DFT results

[r2SCAN meta-GGA] GaAlNAs (P3m1, No. 156), +1.5% axial strain in the [0001] direction: density of states within about 0.2 eV of the Fermi energy = 0.099 states/eV per atom